Calculated properties

otherwise uncovered (001) face of silicon in its 2×1 reconstruction, band of the bend of SiH bonded to Ge and two Si (2 modes per cell) at the reacting site before the step H* + H* → H2(g) (at the two atoms of one dimer (Si-H and Ge-H)), 2.4 nm² surface cell | r2SCAN+rVV10 | harmonic wave number of the lowest-energy mode in the band: 607 cm⁻¹ | harmonic frequency ω of the band's highest-frequency mode: 627 cm⁻¹
H-terminated Ge(100)-(2×1) (one H per dimer atom), band of the antisymmetric C-H stretch of CH3 bonded to N (the higher in wavenumber of 2 such; 3 modes per cell) at the reacting site after the step Ge-H* + Hf(NMe2)4 → Ge-Hf(NMe2)3* + HNMe2, 1.3 nm² surface cell | r2SCAN+rVV10 (remark: the product may have lower forms) | harmonic wave number of the lowest-energy mode in the band: 3078 cm⁻¹ | harmonic frequency ω of the band's highest-frequency mode: 3086 cm⁻¹
β-Si3N4(0001) with surface densities of 6.0 nm⁻² for NH2 and 6.0 nm⁻² for NH, band of the rock of CH3 bonded to Si (mixed with the antisymmetric Si-C stretch of CH3 bonded to Si; the 2nd highest in wavenumber of 3 such; 2 modes per cell) at the reacting site after the step N-H* + SiMe3Cl → N-SiMe3* + HCl, 1.5 nm² surface cell | r2SCAN+rVV10 (remark: such values missed their lab check in r2SCAN+rVV10; the product may have lower forms) | harmonic wave number of the lowest-energy mode in the band: 748 cm⁻¹ | harmonic frequency ω of the band's highest-frequency mode: 780 cm⁻¹
amorphous SiO2 with 2.1 OSiMe3 and 2.1 OH per nm², band of the umbrella of CH3 bonded to Si (9 modes per cell), 1.5 nm² cell | r2SCAN+rVV10 (remark: such values missed their lab check in r2SCAN+rVV10; one small patch, and a learned potential made the glass) | harmonic wave number of the lowest-energy mode in the band: 1261 cm⁻¹ | harmonic frequency ω of the band's highest-frequency mode: 1280 cm⁻¹ | band position in the harmonic approximation with the electric vector perpendicular to the surface: 1274 cm⁻¹ | IR frequency in the harmonic approximation, with the E-field along the surface: 1268 cm⁻¹
hydroxylated α-Al2O3(0001), with 15.3 bridging OH per nm², band of the symmetric C-H stretch of CH3 bonded to C (2 modes per cell) at the reacting site after the step O-H* + Hf(MeCp)2Me(OMe) → O-Hf(MeCp)2(OMe)* + CH4, 1.4 nm² cell | r2SCAN+rVV10 (remark: such values missed their lab check in r2SCAN+rVV10; the product may have lower forms) | harmonic wave number of the lowest-energy mode in the band: 2992 cm⁻¹ | harmonic frequency ω of the band's highest-frequency mode: 3005 cm⁻¹